Q: What does r²SCAN+rVV10 shifted to the HSE06 gap give for NH4NiWSe4 (P1)?
A: The calculated onset above band gap is 0.08 eV, the onset of direct absorption at 10 per μm is 1.75 eV and the efficiency of an ideal solar cell 0.5 μm thick by direct absorption is 26.6 %.

Q: What does r²SCAN+rVV10 shifted to the HSE06 gap give for Tl2CuPSe4 (I-4)?
A: The calculated onset above band gap is 0.23 eV, the onset of direct absorption at 10 per μm is 2.21 eV, the direct absorption at 589 nm is 6.0 per μm and the efficiency of an ideal solar cell 0.5 μm thick by direct absorption is 23.5 %.

Q: What does r²SCAN+rVV10 shifted to the HSE06 gap give for monoclinic Cs2Tb6N2Te7 (C2/m) (remark: 4f levels left out)?
A: The calculated onset above band gap is 0.38 eV, the onset of direct absorption at 10 per μm is 2.80 eV, the direct absorption at 589 nm is 8.4 per μm and the efficiency of an ideal solar cell 0.5 μm thick by direct absorption is 21.8 %.

Q: What does r²SCAN+rVV10 shifted to the HSE06 gap give for monoclinic YSc2In3Se6 (C2/m)?
A: The calculated onset above band gap is 1.00 eV, the onset of direct absorption at 10 per μm is 2.28 eV, the direct absorption at 589 nm is 6.5 per μm and the efficiency of an ideal solar cell 0.5 μm thick by direct absorption is 9.1 %.